DFT results

According to transition-state theory on optB88-vdW//r²SCAN+rVV10, HfCl4 adsorbed on a full inhibitor layer of 3-hexyne (bound by hexyne → C6H9* + ½ H2; 3.4 per nm²), less one molecule per cell, on bare W(110) (1.48 nm² cell) (remark: not checked against measurements; with estimated vibrations) has an Arrhenius Ea for molecular desorption at 250 °C of 0.62 eV, a log10 of the first-order rate constant for molecular desorption in s⁻¹ at 150 °C of 9.1, a log10 of the first-order rate constant for molecular desorption in s⁻¹ at 250 °C of 10.5 and a log10 of the first-order rate constant for molecular desorption in s⁻¹ at 350 °C of 11.4. According to transition-state theory on r²SCAN+rVV10, MoF6 adsorbed on methylated a-SiO2 (SiOCH model) with 2.8 Si-CH3 and 1.4 OH per nm² (1.45 nm² surface unit cell) (remark: not checked against measurements; one patch of a glass that a learned potential made; the slab may have a lower form) has an Arrhenius Ea for molecular desorption at 250 °C of 0.42 eV, a log10 A (s⁻¹), molecular desorption, 250 °C of 15.5, a log10 of the first-order rate constant for molecular desorption in s⁻¹ at 150 °C of 10.5, a log10 of the first-order rate constant for molecular desorption in s⁻¹ at 250 °C of 11.5, a log10 of the first-order rate constant for molecular desorption in s⁻¹ at 350 °C of 12.1 and a log10 of the first-order rate constant for molecular desorption in s⁻¹ at 450 °C of 12.5. According to transition-state theory on HSE06-D3(BJ)//r²SCAN+rVV10, dichlorodimethylsilane adsorbed on amorphous Al2O3 with 7.2 OH/nm² (1.11 nm² surface unit cell) (remark: not checked against measurements; one patch of a glass that a learned potential made; the slab has a lower form) has an Arrhenius Ea for molecular desorption at 250 °C of 0.89 eV, a log10 of the first-order rate constant for molecular desorption in s⁻¹ at 150 °C of 7.2, a log10 of the first-order rate constant for molecular desorption in s⁻¹ at 250 °C of 9.3, a log10 of the first-order rate constant for molecular desorption in s⁻¹ at 350 °C of 10.6 and a log10 of the first-order rate constant for molecular desorption in s⁻¹ at 450 °C of 11.6. According to transition-state theory on r²SCAN+rVV10, bis(dimethylamino)dimethylsilane adsorbed on amorphous HfO2 with 6.7 OH per nm² (1.19 nm² cell) (remark: not checked against measurements; one patch of a glass that a learned potential made) has an Arrhenius Ea for molecular desorption at 250 °C of 1.10 eV, a log10 A (s⁻¹), molecular desorption, 250 °C of 19.9, a log10 of the first-order rate constant for molecular desorption in s⁻¹ at 150 °C of 6.8, a log10 of the first-order rate constant for molecular desorption in s⁻¹ at 250 °C of 9.3, a log10 of the first-order rate constant for molecular desorption in s⁻¹ at 350 °C of 11.0 and a log10 of the first-order rate constant for molecular desorption in s⁻¹ at 450 °C of 12.2.